CoGa₅Sr [P4/mmm]; rev-vdW-DF2; density of states within about 0.4 eV of the Fermi level: 0.435 states/eV per atom
C₅MoSi₂Ti₂ [R3m], neutral antisite Ti on the Si sublattice (Ti_Si) (site 2 of 2), periodic cell with 40 atoms; HSE06; density of states within about 0.4 eV of the Fermi level: 0.202 states/eV per atom
Ag2La4HgSn [Pmmm]; HSE06; density of states within about 0.4 eV of the Fermi level: 0.740 states/eV per atom; shear modulus (Hill average): 20.38 GPa; Young's modulus (Hill average): 54.04 GPa; highest zone-centre vibration of the computed cell: 138.2 cm⁻¹; Poisson's ratio (Hill average): 0.326; longitudinal speed of sound in a polycrystal: 3.197 km/s
Al₂CV₆ [Immm], neutral Al monovacancy (v_Al), periodic cell with 36 atoms; PBEsol; density of states within about 0.4 eV of the Fermi level: 0.825 states/eV per atom
GaMg₁₄Nb [P6̄m2]; AM05; density of states within about 0.4 eV of the Fermi level: 0.471 states/eV per atom
La₃NiSn [P6₃/mmc]; PBEsol; density of states within about 0.4 eV of the Fermi level: 1.026 states/eV per atom
Ca4MgAg [P4/mmm], In substituting for Mg, 25% In; r2SCAN+D3(BJ); density of states within about 0.4 eV of the Fermi level: 0.780 states/eV per atom
HfInPt₄ [P2₁/m], neutral antisite In on the Hf sublattice (In_Hf), periodic cell with 24 atoms; PBEsol; density of states within about 0.4 eV of the Fermi level: 0.454 states/eV per atom